MEAM (force field) run on MnCo2 [P-3m1], (0001) surface, 11.8 Å film finished: γ_surf = 1.79 J/m²
DFT (LDA) run on Ni2Co3Ru [Pmmm], (110)-oriented surface, film 8.1 angstroms in thickness (remark: doubtful: it includes the strain energy of another functional's geometry) finished: γ_surf = 2.68 J/m²
DFT (PBEsol) run on vacancy-ordered double perovskite WRb2Cl6 [Fm-3m], (111)-oriented surface, film 22.7 angstroms in thickness finished: γ_surf = 0.08 J/m²
optB88-vdW run on rhombohedral AlBiO3, (11-20)-oriented surface, film 8.0 angstroms in thickness (remark: doubtful: it includes the strain energy of another functional's geometry) finished: γ_surf = 1.53 J/m²
DFT (PBEsol) run on Co2GeSi [P21], (001) surface, 4.5 Å film finished: γ_surf = 2.16 J/m²
PET-OMAD-S+D3(BJ) (machine-learned potential) run on niobium monoarsenide [I41md], (110)-oriented surface, film 7.3 angstroms in thickness finished: γ_surf = 2.85 J/m²
DFT (PBEsol) run on Al4HgNi [R-3m], (11-20)-oriented surface, film 8.3 angstroms in thickness finished: γ_surf = 1.29 J/m²
PW91 run on NiAs2 [Fm-3m], (111) surface, 16.7 Å film (remark: doubtful: it includes the strain energy of another functional's geometry) finished: γ_surf = 0.54 J/m²